According to CCSD(T)//ωB97X-D3(BJ), gaseous Si(NEt2) (name: (diethylamido)silicon) (remark: not checked against measurements; a ground state's spin is unsure; more diffuse functions might bind the anion more) has an adiabatic electron affinity of 0.15 eV and an anion vertical detachment energy of 0.21 eV.
At the ωB97M-V//ωB97X-D3(BJ) level, gaseous AlBr2(py) (name: dibromo(pyridine)aluminium) (remark: not checked against measurements; a ground state's spin is unsure) shows an adiabatic electron affinity (the anion is in loosely held pieces) of 1.70 eV.
According to B2GP-PLYP-D3(BJ)//ωB97X-D3(BJ), gaseous Mn(EtCp)2 (name: bis(ethylcyclopentadienyl)manganese) (remark: not checked against measurements; the double hybrid and the other functionals disagree; a ground state's spin is unsure) has an adiabatic electron affinity of 1.36 eV.
According to ωB97M-V//ωB97X-D3(BJ), gaseous Si(CF3)4 (name: tetrakis(trifluoromethyl)silane) has an adiabatic electron affinity of 1.35 eV.
According to r²SCAN-D4//ωB97X-D3(BJ), gaseous TiCpCl (name: chloro(cyclopentadienyl)titanium) (remark: not checked against measurements; a ground state's spin is unsure) has an adiabatic electron affinity of 0.73 eV and an anion vertical detachment energy of 0.78 eV.
According to B2GP-PLYP-D3(BJ)//ωB97X-D3(BJ), gaseous SiF3(NEt2) (name: (diethylamino)trifluorosilane) (remark: not checked against measurements; the ion is at best metastable; a dipole-bound anion wouldn't show in this basis) has an adiabatic electron affinity of -0.88 eV.
According to ωB97M-V//ωB97X-D3(BJ), gaseous SOCl (name: chlorooxosulfur) (remark: a ground state's spin is unsure) has an adiabatic electron affinity of 1.81 eV.
At the ωB97M-V//ωB97X-D3(BJ) level, gaseous BiH3 (name: bismuth trihydride) (remark: not checked against measurements; the ion is at best metastable) shows an adiabatic electron affinity of -0.38 eV and an anion vertical detachment energy of 0.71 eV.
At the CCSD(T)//ωB97X-D3(BJ) level, gaseous IrMe(CO) (name: carbonyl(methyl)iridium) (remark: not checked against measurements; includes a large, rough spin-orbit shift) shows an adiabatic electron affinity of 2.17 eV.
At the ωB97M-V//ωB97X-D3(BJ) level, gaseous SeO2F2 (name: difluorodioxoselenium) shows an adiabatic electron affinity of 2.91 eV.
At the PBE0-D3(BJ)//ωB97X-D3(BJ) level, gaseous HfI (name: hafnium monoiodide) (remark: not checked against measurements) shows an adiabatic electron affinity of 0.93 eV.
At the B2GP-PLYP-D3(BJ)//ωB97X-D3(BJ) level, gaseous RhF2Cl (name: chlorodifluororhodium) (remark: not checked against measurements; a ground state's spin is unsure) shows an adiabatic electron affinity of 3.61 eV and an anion vertical detachment energy of 4.03 eV.